Computed values

an NbOI2-type monolayer of NbOCl2, uniform polarization reversal at fixed lattice
functional: HSE06 on r²SCAN+rVV10 geometries
remark: not checked against measurements; not at this method's own saddle
switching barrier: 40.82 meV per 8-atom cell